Simulation summary

Sn3PtLa2 (Imm2, no. 44) was studied in HSE, where its volume equals 28.0 Å^3/atom. ordered Zr0.5Hf0.5GeSb (P4mm, no. 99) was studied in BEEF-vdW, where its volume equals 21.3 Å^3/atom. HgGeS (P3m1, no. 156) (biaxially strained by +1.2% in the (0001) plane) was studied in optB86b-vdW, where its volume equals 25.7 Å^3/atom. Cu3Rh2 (I4/mmm, no. 139) (pressurized to 16 GPa) was studied in PBEsol+DMFT, where its maximum dynamically screened moment of a d shell in the paramagnetic state equals 0.231 μB, its highest instantaneous on-site magnetic moment of the d electrons equals 1.210 μB and its quasiparticle mass renormalisation equals 1.268. Ru3ZnSiGe (I4/mmm) was studied in GGA-PBEsol, where its E_f equals -0.35 eV atom⁻¹. InAg2Y3 (P4/mmm, no. 123) was studied in GGA-PBEsol, where its elastic stiffness constant C33 equals 98.30 GPa, its elastic stiffness constant C44 equals 40.47 GPa, its polarization-averaged intraband plasma energy equals 3.369 eV, its in-plane Drude plasma frequency equals 3.501 eV, its unscreened plasma frequency along c equals 3.090 eV and its directionally averaged resistivity–mean free path product equals 18.28 10⁻¹⁶ Ω m². IrHfLiGe (F-43m, no. 216) ([001], [110] shear strain component = +3%) was studied in r²SCAN (remark: without LO-TO splitting), where its highest-frequency Γ mode without LO–TO splitting equals 412 cm-1. Within PBEsol+D3(BJ), GaAlSe5 (I-4, no. 82) (pressurized to 2 GPa) is found to have a volume of 21.1 Å^3/atom.